r²SCAN run on amorphous InGaZnO4 (a-InGaZnO4), Zn atom (bonded to 4 O; 3.59 Å from the defect) at interstitial H (charge +1; as a hydroxyl; nearest metals In at 2.5 Å, Zn at 2.5 Å, Zn at 2.5 Å, Ga at 2.8 Å and Zn at 3.1 Å) (remark: not checked against measurements; a learned potential made the glass; without the cell's charged background, about 0.2 eV higher per unit of positive charge; with the core hole its sign may differ) finished: initial-state Zn 1s core-level binding energy shift relative to the Zn average in the defect-free film = 0.09 eV, initial-state Zn 1s core-level binding energy shift relative to the same atom in the defect-free structure = 0.05 eV
r²SCAN run on amorphous ternary oxide containing gallium and zinc in a mole ratio of 1 to 5, Zn atom (bonded to 5 O; 3.03 Å from the defect) at an O vacancy (charge +2; the missing O was bonded to 4 Zn; nearest metals Zn at 1.9 Å, Zn at 2.0 Å, Zn at 2.3 Å, Zn at 2.4 Å and Ga at 2.9 Å) (remark: not checked against measurements; a learned potential made the glass; without the cell's charged background, about 0.2 eV higher per unit of positive charge; with the core hole its sign may differ) finished: initial-state Zn 1s core-level binding energy shift relative to the Zn average in the defect-free film = -0.29 eV, initial-state Zn 1s core-level binding energy shift relative to the same atom in the defect-free structure = -0.09 eV
r²SCAN run on amorphous ternary oxide containing indium and zinc in a mole ratio of 1 to 3, Zn atom (bonded to 4 O; to 5 O without the defect; 2.26 Å from the defect) at an O vacancy with one H 2.1 Å away (charge -1; as H on metal; the missing O was bonded to 2 In and 2 Zn; the metals nearest to the vacant site are Zn at 1.7 Å, In at 2.0 Å, Zn at 2.3 Å, In at 2.6 Å and Zn at 2.6 Å) (remark: not checked against measurements; a learned potential made the glass; it may ionize in a larger cell; metals trap two of the electrons, and in HSE06 such forms are almost never as stable as charge +1; without the cell's charged background, about 0.2 eV higher per unit of positive charge; with the core hole its sign may differ) finished: initial-state Zn 1s core-level binding energy shift relative to the Zn average in the defect-free film = 0.45 eV, initial-state Zn 1s core-level binding energy shift relative to the same atom in the defect-free structure = 0.25 eV
r²SCAN run on amorphous indium gallium zinc oxide with an atomic ratio of In:Ga:Zn = 1:3:6, Zn atom (bonded to 5 O; 3.38 Å from the defect) at an O vacancy (charge +2; the missing O was bonded to 2 Ga and 1 Zn; nearest metals Ga at 2.0 Å, Zn at 2.5 Å, Zn at 3.1 Å, Ga at 3.2 Å and Zn at 3.4 Å) (remark: not checked against measurements; a learned potential made the glass; includes a lasting rearrangement of the glass; without the cell's charged background, about 0.2 eV higher per unit of positive charge; with the core hole its sign may differ) finished: initial-state Zn 1s core-level binding energy shift relative to the Zn average in the defect-free film = 0.65 eV, initial-state Zn 1s core-level binding energy shift relative to the same atom in the defect-free structure = 0.47 eV
r²SCAN run on amorphous indium gallium zinc oxide with an atomic ratio of In:Ga:Zn = 1:4:1, Zn atom (bonded to 4 O; 2.63 Å from the defect) at an O vacancy holding two H (charge +2; as one H on metal and a hydroxyl; the missing O was bonded to 3 Ga and 1 Zn; nearest metals Ga at 1.8 Å, Ga at 2.0 Å, Ga at 2.4 Å, Zn at 2.7 Å and Ga at 3.5 Å) (remark: not checked against measurements; a learned potential made the glass; without the cell's charged background, about 0.2 eV higher per unit of positive charge; with the core hole its sign may differ) finished: initial-state Zn 1s core-level binding energy shift relative to the Zn average in the defect-free film = 0.20 eV, initial-state Zn 1s core-level binding energy shift relative to the same atom in the defect-free structure = -0.05 eV
r²SCAN run on amorphous In-Ga-Zn oxide (In:Ga:Zn = 2:1:1), Zn atom (neighbours O at 1.88, 2.05, 2.07 and 2.41 Å; H at 1.80 Å; nearest metal In at 2.83 Å; 1.8 Å from the defect) at an O vacancy holding one H (charge -1; as H on metal; the missing O was bonded to 1 Ga and 2 Zn; nearest metals Zn at 1.6 Å, Ga at 1.6 Å, Zn at 2.6 Å, Zn at 2.7 Å and Zn at 3.4 Å) (remark: not checked against measurements; a learned potential made the glass; it may ionize in a larger cell; metals trap two of the electrons, and in HSE06 such forms are almost never as stable as charge +1; without the cell's charged background, about 0.2 eV higher per unit of positive charge; with the core hole its sign may differ) finished: initial-state Zn 1s core-level binding energy shift relative to the Zn average in the defect-free film = 0.07 eV, initial-state Zn 1s core-level binding energy shift relative to the same atom in the defect-free structure = 0.37 eV
r²SCAN run on amorphous In-Ga-Zn oxide (In:Ga:Zn = 1:3:2), Zn atom (bonded to 3 O; to 4 O without the defect; 1.77 Å from the defect) at an O vacancy (charge 0; the missing O was bonded to 1 In and 2 Zn; nearest metals Zn at 1.8 Å, In at 1.8 Å, Zn at 1.8 Å, In at 3.4 Å and In at 3.4 Å) (remark: not checked against measurements; a learned potential made the glass; with the core hole its sign may differ) finished: initial-state Zn 1s core-level binding energy shift relative to the Zn average in the defect-free film = 0.73 eV, initial-state Zn 1s core-level binding energy shift relative to the same atom in the defect-free structure = 0.87 eV
r²SCAN run on amorphous ternary oxide containing gallium and zinc in a mole ratio of 1 to 2, Zn atom (bonded to 4 O; 3.50 Å from the defect) at interstitial H (charge -1; as a hydroxyl; nearest metals Ga at 2.4 Å, Ga at 2.5 Å, Zn at 2.8 Å, Ga at 2.8 Å and Zn at 3.3 Å) (remark: not checked against measurements; a learned potential made the glass; it may ionize in a larger cell; metals trap two of the electrons, and in HSE06 such forms are almost never as stable as charge +1; includes a lasting rearrangement of the glass; without the cell's charged background, about 0.2 eV higher per unit of positive charge; with the core hole its sign may differ) finished: initial-state Zn 1s core-level binding energy shift relative to the Zn average in the defect-free film = -0.23 eV, initial-state Zn 1s core-level binding energy shift relative to the same atom in the defect-free structure = -0.25 eV
r²SCAN run on amorphous ternary oxide containing gallium and zinc in a mole ratio of 2 to 1, Zn atom (bonded to 3 O; to 4 O without the defect; 2.70 Å from the defect) at an O vacancy (charge +2; the missing O was bonded to 2 Ga and 2 Zn; nearest metals Ga at 2.2 Å, Zn at 2.4 Å, Ga at 2.4 Å, Zn at 2.7 Å and Zn at 2.8 Å) (remark: not checked against measurements; a learned potential made the glass; without the cell's charged background, about 0.2 eV higher per unit of positive charge; with the core hole its sign may differ) finished: initial-state Zn 1s core-level binding energy shift relative to the Zn average in the defect-free film = 0.62 eV, initial-state Zn 1s core-level binding energy shift relative to the same atom in the defect-free structure = 0.46 eV
r²SCAN run on amorphous ternary oxide containing gallium and zinc in a mole ratio of 1 to 1, Zn atom (bonded to 4 O and 1 H; to 4 O without the defect; 2.11 Å from the defect) at interstitial H (charge -1; as H on metal; nearest metals Ga at 1.5 Å, Zn at 2.1 Å, Ga at 2.7 Å, Zn at 2.9 Å and Ga at 3.1 Å) (remark: not checked against measurements; a learned potential made the glass; usually not the lowest form at this charge; includes a lasting rearrangement of the glass; without the cell's charged background, about 0.2 eV higher per unit of positive charge; with the core hole its sign may differ) finished: initial-state Zn 1s core-level binding energy shift relative to the Zn average in the defect-free film = 0.13 eV, initial-state Zn 1s core-level binding energy shift relative to the same atom in the defect-free structure = 0.20 eV
r²SCAN run on amorphous indium gallium zinc oxide with an atomic ratio of In:Ga:Zn = 1:2:1, Zn atom (bonded to 4 O; 3.45 Å from the defect) at an O vacancy holding one H (charge +1; as H on metal; the missing O was bonded to 1 In and 2 Ga; nearest metals Ga at 1.6 Å, Ga at 2.8 Å, In at 2.8 Å, In at 2.9 Å and Zn at 3.2 Å) (remark: not checked against measurements; a learned potential made the glass; without the cell's charged background, about 0.2 eV higher per unit of positive charge; with the core hole its sign may differ) finished: initial-state Zn 1s core-level binding energy shift relative to the Zn average in the defect-free film = 0.03 eV, initial-state Zn 1s core-level binding energy shift relative to the same atom in the defect-free structure = 0.00 eV
r²SCAN run on amorphous indium gallium zinc oxide with an atomic ratio of In:Ga:Zn = 1:1:4, Zn atom (bonded to 4 O; 2.57 Å from the defect) at interstitial H (charge +1; as a hydroxyl; nearest metals Zn at 2.4 Å, Ga at 2.4 Å, Zn at 2.6 Å, In at 2.7 Å and Ga at 2.8 Å) (remark: not checked against measurements; a learned potential made the glass; includes a lasting rearrangement of the glass; without the cell's charged background, about 0.2 eV higher per unit of positive charge; with the core hole its sign may differ) finished: initial-state Zn 1s core-level binding energy shift relative to the Zn average in the defect-free film = 0.70 eV, initial-state Zn 1s core-level binding energy shift relative to the same atom in the defect-free structure = 0.30 eV
r²SCAN run on amorphous ternary oxide containing indium and zinc in a mole ratio of 2 to 1, Zn atom (bonded to 4 O; 3.49 Å from the defect) at interstitial H (charge -1; as a hydroxyl; nearest metals In at 2.6 Å, In at 2.8 Å, In at 2.8 Å, In at 2.8 Å and In at 3.2 Å) (remark: not checked against measurements; a learned potential made the glass; it may ionize in a larger cell; metals trap two of the electrons, and in HSE06 such forms are almost never as stable as charge +1; includes a lasting rearrangement of the glass; without the cell's charged background, about 0.2 eV higher per unit of positive charge; with the core hole its sign may differ) finished: initial-state Zn 1s core-level binding energy shift relative to the Zn average in the defect-free film = 0.11 eV, initial-state Zn 1s core-level binding energy shift relative to the same atom in the defect-free structure = 0.33 eV
r²SCAN run on amorphous In-Zn oxide (In:Zn = 1:2), Zn atom (bonded to 4 O; 3.42 Å from the defect) at an O vacancy (charge +2; the missing O was bonded to 4 Zn; nearest metals Zn at 2.0 Å, Zn at 2.4 Å, Zn at 2.8 Å, Zn at 2.8 Å and Zn at 3.1 Å) (remark: not checked against measurements; a learned potential made the glass; includes a lasting rearrangement of the glass; without the cell's charged background, about 0.2 eV higher per unit of positive charge; with the core hole its sign may differ) finished: initial-state Zn 1s core-level binding energy shift relative to the Zn average in the defect-free film = 0.03 eV, initial-state Zn 1s core-level binding energy shift relative to the same atom in the defect-free structure = 0.01 eV
r²SCAN run on amorphous ternary oxide containing indium and zinc in a mole ratio of 1 to 1, Zn atom (bonded to 3 O; to 4 O without the defect; 2.56 Å from the defect) at interstitial H (charge +1; as a hydroxyl; nearest metals In at 2.6 Å, Zn at 2.6 Å, In at 2.6 Å, In at 2.7 Å and In at 3.2 Å) (remark: not checked against measurements; a learned potential made the glass; without the cell's charged background, about 0.2 eV higher per unit of positive charge; with the core hole its sign may differ) finished: initial-state Zn 1s core-level binding energy shift relative to the Zn average in the defect-free film = 0.49 eV, initial-state Zn 1s core-level binding energy shift relative to the same atom in the defect-free structure = 0.29 eV
r²SCAN run on amorphous indium gallium zinc oxide with an atomic ratio of In:Ga:Zn = 1:1:2, Zn atom (neighbours O at 2.03, 2.03, 2.05 and 2.15 Å; H at 1.76 Å; nearest metal Zn at 2.75 Å; 1.76 Å from the defect) at interstitial H (charge -1; as H on metal; nearest metals Zn at 1.8 Å, Zn at 1.8 Å, Zn at 2.5 Å, Zn at 2.7 Å and In at 3.0 Å) (remark: not checked against measurements; a learned potential made the glass; usually not the lowest form at this charge; without the cell's charged background, about 0.2 eV higher per unit of positive charge; with the core hole its sign may differ) finished: initial-state Zn 1s core-level binding energy shift relative to the Zn average in the defect-free film = 0.07 eV, initial-state Zn 1s core-level binding energy shift relative to the same atom in the defect-free structure = -0.11 eV
r²SCAN run on amorphous indium gallium zinc oxide with an atomic ratio of In:Ga:Zn = 2:1:2, Zn atom (bonded to 4 O; 3.55 Å from the defect) at an O vacancy holding two H (charge +2; as one H on metal and a hydroxyl; the missing O was bonded to 3 In and 1 Zn; nearest metals Zn at 1.9 Å, In at 2.1 Å, In at 2.2 Å, Ga at 3.7 Å and In at 3.8 Å) (remark: not checked against measurements; a learned potential made the glass; without the cell's charged background, about 0.2 eV higher per unit of positive charge; with the core hole its sign may differ) finished: initial-state Zn 1s core-level binding energy shift relative to the Zn average in the defect-free film = -0.23 eV, initial-state Zn 1s core-level binding energy shift relative to the same atom in the defect-free structure = -0.20 eV
r²SCAN run on amorphous ternary oxide containing gallium and zinc in a mole ratio of 5 to 1, Zn atom (bonded to 4 O; 2.54 Å from the defect) at an O vacancy (charge 0; the missing O was bonded to 2 Ga and 1 Zn; nearest metals Ga at 1.2 Å, Ga at 1.6 Å, Zn at 2.5 Å, Ga at 3.1 Å and Ga at 3.3 Å) (remark: not checked against measurements; a learned potential made the glass; with the core hole its sign may differ) finished: initial-state Zn 1s core-level binding energy shift relative to the Zn average in the defect-free film = -0.03 eV, initial-state Zn 1s core-level binding energy shift relative to the same atom in the defect-free structure = 0.36 eV
r²SCAN run on amorphous indium gallium zinc oxide with an atomic ratio of In:Ga:Zn = 5:1:3, Zn atom (with a share of the trapped electrons; neighbours O at 2.02, 2.02 and 2.04 Å; nearest metal In at 2.75 Å; 1.69 Å from the defect) at an O vacancy (charge 0; the missing O was bonded to 3 In and 1 Zn; nearest metals Zn at 1.7 Å, In at 2.0 Å, In at 2.2 Å, In at 2.8 Å and Zn at 3.0 Å) (remark: not checked against measurements; a learned potential made the glass; it may ionize in a larger cell; with the core hole its sign may differ) finished: initial-state Zn 1s core-level binding energy shift relative to the Zn average in the defect-free film = 0.65 eV, initial-state Zn 1s core-level binding energy shift relative to the same atom in the defect-free structure = 0.77 eV
r²SCAN run on amorphous indium gallium zinc oxide with an atomic ratio of In:Ga:Zn = 3:1:1, Zn atom (bonded to 4 O; 2.69 Å from the defect) at an O vacancy holding one H (charge +1; as H on metal; the missing O was bonded to 2 In, 1 Ga and 1 Zn; nearest metals Ga at 1.8 Å, Zn at 2.3 Å, In at 2.6 Å, In at 2.9 Å and In at 3.1 Å) (remark: not checked against measurements; a learned potential made the glass; without the cell's charged background, about 0.2 eV higher per unit of positive charge; with the core hole its sign may differ) finished: initial-state Zn 1s core-level binding energy shift relative to the Zn average in the defect-free film = -0.35 eV, initial-state Zn 1s core-level binding energy shift relative to the same atom in the defect-free structure = 0.15 eV
r²SCAN run on amorphous ternary oxide containing indium and zinc in a mole ratio of 1 to 5, Zn atom (bonded to 5 O; 3.98 Å from the defect) at an O vacancy holding one H (charge +1; as H on metal; the missing O was bonded to 4 Zn; nearest metals Zn at 1.9 Å, Zn at 1.9 Å, Zn at 2.1 Å, Zn at 2.6 Å and Zn at 3.2 Å) (remark: not checked against measurements; a learned potential made the glass; without the cell's charged background, about 0.2 eV higher per unit of positive charge; with the core hole its sign may differ) finished: initial-state Zn 1s core-level binding energy shift relative to the Zn average in the defect-free film = -0.38 eV, initial-state Zn 1s core-level binding energy shift relative to the same atom in the defect-free structure = 0.12 eV
r²SCAN run on amorphous indium gallium zinc oxide with an atomic ratio of In:Ga:Zn = 2:1:3, Zn atom (bonded to 5 O; 3.64 Å from the defect) at interstitial H (charge +1; as a hydroxyl; nearest metals In at 2.5 Å, Zn at 2.6 Å, In at 2.6 Å, Zn at 2.7 Å and Zn at 2.8 Å) (remark: not checked against measurements; a learned potential made the glass; without the cell's charged background, about 0.2 eV higher per unit of positive charge; with the core hole its sign may differ) finished: initial-state Zn 1s core-level binding energy shift relative to the Zn average in the defect-free film = 0.01 eV, initial-state Zn 1s core-level binding energy shift relative to the same atom in the defect-free structure = 0.05 eV
r²SCAN run on amorphous indium gallium zinc oxide with an atomic ratio of In:Ga:Zn = 2:3:1, Zn atom (bonded to 4 O; 3.48 Å from the defect) at an O vacancy holding one H (charge +1; as H on metal; the missing O was bonded to 2 Ga and 1 Zn; nearest metals Ga at 1.7 Å, Ga at 1.7 Å, Zn at 2.6 Å, Ga at 3.5 Å and Zn at 3.5 Å) (remark: not checked against measurements; a learned potential made the glass; includes a lasting rearrangement of the glass; without the cell's charged background, about 0.2 eV higher per unit of positive charge; with the core hole its sign may differ) finished: initial-state Zn 1s core-level binding energy shift relative to the Zn average in the defect-free film = -0.14 eV, initial-state Zn 1s core-level binding energy shift relative to the same atom in the defect-free structure = -0.35 eV
r²SCAN run on amorphous indium gallium zinc oxide with an atomic ratio of In:Ga:Zn = 5:1:6, Zn atom (bonded to 4 O; 3.60 Å from the defect) at interstitial H (charge +1; as a hydroxyl; nearest metals Ga at 2.6 Å, In at 2.7 Å, In at 2.8 Å, In at 2.9 Å and Zn at 3.3 Å) (remark: not checked against measurements; a learned potential made the glass; without the cell's charged background, about 0.2 eV higher per unit of positive charge; with the core hole its sign may differ) finished: initial-state Zn 1s core-level binding energy shift relative to the Zn average in the defect-free film = 0.01 eV, initial-state Zn 1s core-level binding energy shift relative to the same atom in the defect-free structure = 0.02 eV